CoCaS₂O₈ [C2/m, monoclinic] / PBEsol / ΔH_f: -1.7 eV/atom
InAl₂Co₄Mn [Pmmm, orthorhombic] / PBEsol / cell parameter a: 2.911 Å / b-axis length: 4.087 Å / c: 8.134 Å / mass density: 7.883 g/cc / avg. NN distance r_NN: 2.434 Å
Pd2PtAu [P4/mmm], on the lattice of Pd2CoAu / HSE06 / electronic density of states near the Fermi level (within about 0.2 eV): 0.890 states/eV per atom / average electron speed at the Fermi level: 4.110 10⁵ m/s
AlSnSe3 [P-31m] / LDA / average volume per atom: 25 Å³/atom
Pb₃SnMo₄O₁₆ [R3, rhombohedral] / LDA (remark: doubtful) / hole effective mass (harmonic mean over directions): 4.803 mₑ
Pd₃Rh [I4/mmm, tetragonal] / HSE12s / net magnetization: 0.7 μ_B/atom
ordered In₀.₅Al₀.₅Sb [R3m, rhombohedral], (0001)-plane biaxial strain: +1.5% / PET-OMAD-S (machine-learned potential) / strain-induced change in total energy: 4.395 meV atom⁻¹ / average in-plane stress (tensile positive): 1.474 GPa
Al₅Pd₄Ni [P4/mmm, tetragonal] / MS-PBEl (remark: doubtful: it includes the strain energy of another functional's geometry) / ΔH_f: -0.9 eV/atom
LaNi2Al3 [P6/mmm] / PBEsol / intrinsic resistivity at 300 K: 27 uOhm cm
ordered PtAl₀.₇₅Ga₀.₂₅Ge [P4̄3m, cubic] / HSE06 / average volume per atom: 17 Å³/atom
RuNb₂ [C2/m, monoclinic] / PBEsol / cell parameter a: 4.503 Å / b-axis length: 4.510 Å / c: 5.283 Å / mass density: 9.809 g/cc / avg. NN distance r_NN: 2.738 Å / avg. distance from Nb to its 8 NNs: 2.770 Å
Ni₂LaBaAs₂ [P3̄m1, trigonal] / PBEsol / ΔH_f: -0.9 eV/atom